DFT results

amorphous InGaZnO4 with no adsorbates, band of the antisymmetric C-H stretch of CH3 bonded to Ga (2 modes per cell) at the reacting site after the step AlMe2* → AlMe* + Me* (earlier: AlMe3 monomer dissociates at its bond to Me), slab model with a cell area of 1.2 nm²
functional: rev-vdW-DF2
remark: one small patch, and a learned potential made the glass; the product may have lower forms
average length of the stretching bonds: 1.100 Å

α-cristobalite SiO2(101) with 4.9 single silanols per nm², band of the symmetric C-H stretch of CH2 bonded to two C (mixed with the C-H stretch of CH bonded to two C and Ir; the higher in wavenumber of 2 such; 2 modes per cell) at the reacting site after the step O-H* + Ir(EtCp)(cod) → O-Ir(cod)* + EtCpH (cod = 1,5-cyclooctadiene), 1.6 nm² cell
functional: DFT-PBEsol
remark: another conformer than in r2SCAN+rVV10; the product may have lower forms
average length of the stretching bonds: 1.104 Å

Ir(111), with a quarter layer of O in fcc hollows (2×2), band of the C-C stretch of CH bonded to two C and Ru (mixed with the bend of CH bonded to two C and Ru; C-C stretch of CH2 bonded to two C; the highest in wavenumber of 4 such; one mode per cell) at the reacting site after the step Ru(EtCp)2 → C14H17Ru* + H* (Ru(EtCp)2 dissociates at a C-H bond of an ethyl's CH3), slab model with a cell area of 1.0 nm²
functional: rev-vdW-DF2
remark: the product may have lower forms
average length of the stretching bonds: 1.438 Å

bare GaN(10-10), band of the antisymmetric C-H stretch of CH3 bonded to Si (the 3rd highest in wavenumber of 3 such; 2 modes per cell) at the reacting site after the step SiMe3(NMe2) → SiMe3* + NMe2*, 1.0 nm² cell
functional: rev-vdW-DF2
remark: the product may have lower forms
average length of the stretching bonds: 1.108 Å

hydroxylated α-Al2O3(0001), with 15.3 bridging OH per nm², band of the O-H stretch of hydrogen-bonded OH bonded to two Al (the higher in wavenumber of 2 such; one mode per cell) at the reacting site before the step O-SiMe3* + Al2Me6 → O-Al2Me5* + SiMe4 (earlier: SiMe3(NMe2) binds at O-H and loses NMe2 as HNMe2), 1.4 nm² cell
functional: DFT-PBEsol
average length of the stretching bonds: 0.971 Å

bare Mo(110), band of the symmetric N-H stretch of NH2 bonded to two Mo (one mode per cell) at the reacting site before the step NH2* → NH* + H* (earlier: NH2 is adsorbed alone), 1.1 nm² cell
functional: rev-vdW-DF2
average length of the stretching bonds: 1.026 Å

Ru(0001) with a (2×2) O adlayer at quarter-monolayer coverage in hcp hollows, band of the Ru-O stretch of O bonded to Ru and W (one mode per cell) at the reacting site after the step WF6 → WF5* + F*, slab model with a cell area of 1.0 nm²
functional: r2SCAN+rVV10
remark: the product may have lower forms
average length of the stretching bonds: 2.044 Å
k∥ (Cartesian, interatomic, along the bond): 4.4 eV/Å²
relative contribution of the named vibration to the band: 78 %

bare (0001) facet of β-phase Si3N4, band of the C-H stretch of CH3 bonded to two Si (the highest in wavenumber of 3 such; one mode per cell) at the reacting site after the step SiMe3(NMe2) → SiMe3* + NMe2*, slab model with a cell area of 1.5 nm²
functional: rev-vdW-DF2
remark: the product may have lower forms
average length of the stretching bonds: 1.099 Å